{"compound": "GaP(110) covered by cubic La₂O₃(110)", "method": "r2SCAN+rVV10 with HSE06 band edges", "valence band lineup (La₂O₃ measured from GaP) [eV]": -2.54, "conduction band lineup (La₂O₃ measured from GaP) [eV]": 0.16}
{"compound": "InAs(110) covered by MgAl₂C₂(0001)", "method": "r2SCAN+rVV10 with HSE06 band edges", "valence band lineup (MgAl₂C₂ measured from InAs) [eV]": 0.05, "conduction band lineup (MgAl₂C₂ measured from InAs) [eV]": 2.29}
{"compound": "Nd₂S₃(100) covered by InBr(111)", "method": "r2SCAN+rVV10 with HSE06 band edges", "remark": "4f levels left out", "valence band lineup (InBr measured from Nd₂S₃) [eV]": 1.22, "conduction band lineup (InBr measured from Nd₂S₃) [eV]": 1.09}
{"compound": "MgO(100) covered by monoclinic Ga₂O₃(100)", "method": "r2SCAN+rVV10", "remark": "this method missed its lab check", "valence band lineup (Ga₂O₃ measured from MgO) [eV]": -0.53, "conduction band lineup (Ga₂O₃ measured from MgO) [eV]": -3.34}